amorphous ternary oxide containing gallium and zinc in a mole ratio of 5 to 1, O atom (bonded to 2 Ga and 2 Zn; 3.74 Å from the defect) at an O vacancy holding two H (charge 0; as two H on metals; the missing O was bonded to 3 Ga; nearest metals Ga at 1.8 Å, Ga at 2.1 Å, Ga at 2.2 Å, Ga at 3.1 Å and Zn at 3.4 Å) | DFT-r2SCAN (remark: not checked against measurements; a learned potential made the glass; with the core hole its sign may differ) | initial-state ΔBE(O 1s) vs. the O mean in the defect-free film 0.47 eV | ΔE_B(O 1s, initial state) with respect to the same site in the defect-free cell 0.07 eV